a single Ir adatom at a close-packed step on vicinal Rh(100) was studied in transition-state theory on r2SCAN+rVV10 with PBEsol's prefactor (remark: this method missed its lab check on barriers; the program warned about an electronic state; the slab's magnetism may be an artefact), where its rate per path of hopping along the step's foot (25 °C) equals 0.0011 s⁻¹, its rate per path of hopping along the step's foot (100 °C) equals 1.4 s⁻¹, its rate per path of hopping along the step's foot (250 °C) equals 5100 s⁻¹ and its rate per path of hopping along the step's foot (400 °C) equals 480000 s⁻¹.

Mo/Mo(110), single adatom at a close-packed step with alternating Mo and Ge edge atoms was studied in transition-state theory on r2SCAN+rVV10 (remark: this method missed its lab check on barriers; the adatom is metastable, as it's lower once it enters or rearranges the surface; the slab's magnetism may be an artefact; the added element's arrangement is assumed), where its rate per path of hopping along the step's foot (25 °C) equals 3.5 s⁻¹, its rate per path of hopping along the step's foot (100 °C) equals 870 s⁻¹, its rate per path of hopping along the step's foot (250 °C) equals 470000 s⁻¹ and its rate per path of hopping along the step's foot (400 °C) equals 1.5e+07 s⁻¹.

an isolated Cu adatom at an Mg-alloyed A-type step edge on Cu(111) (Mg in alternate edge sites) was studied in transition-state theory on r2SCAN+rVV10 (remark: this method missed its lab check on barriers; the adatom is metastable, as it's lower once it enters or rearranges the surface; the added element's arrangement is assumed), where its rate per path of hopping along the step's foot (25 °C) equals 330000 s⁻¹, its rate per path of hopping along the step's foot (100 °C) equals 8.3e+06 s⁻¹, its rate per path of hopping along the step's foot (250 °C) equals 3.3e+08 s⁻¹ and its rate per path of hopping along the step's foot (400 °C) equals 2.5e+09 s⁻¹.

a single Rh adatom at a close-packed step on vicinal Ir(100) was studied in transition-state theory on RPBE with r2SCAN+rVV10's prefactor (remark: the same calculation in r2SCAN+rVV10 missed its lab check on barriers), where its rate per path of hopping along the step's foot (25 °C) equals 0.093 s⁻¹, its rate per path of hopping along the step's foot (100 °C) equals 54 s⁻¹, its rate per path of hopping along the step's foot (250 °C) equals 78000 s⁻¹ and its rate per path of hopping along the step's foot (400 °C) equals 4.4e+06 s⁻¹.

Within transition-state theory on r2SCAN+rVV10 with PBEsol's prefactor, a single adatom of W at a step of type A (square microfacet) on Ru(0001) (remark: this method missed its lab check on barriers; the adatom is metastable, as it's lower once it enters or rearranges the surface; the slab's magnetism may be an artefact) is found to have a rate per path of hopping along the step's foot (25 °C) of 6.3e-09 s⁻¹, a rate per path of hopping along the step's foot (100 °C) of 9.3e-05 s⁻¹, a rate per path of hopping along the step's foot (250 °C) of 5.2 s⁻¹ and a rate per path of hopping along the step's foot (400 °C) of 2200 s⁻¹.

Within transition-state theory on r2SCAN+rVV10 with RPBE's prefactor, a single adatom of Ag at a step of type A (square microfacet) on Co(0001) (remark: this method missed its lab check on barriers) is found to have a rate per path of hopping along the step's foot (25 °C) of 4.8e+09 s⁻¹, a rate per path of hopping along the step's foot (100 °C) of 1.6e+10 s⁻¹ and a rate per path of hopping along the step's foot (250 °C) of 6.2e+10 s⁻¹.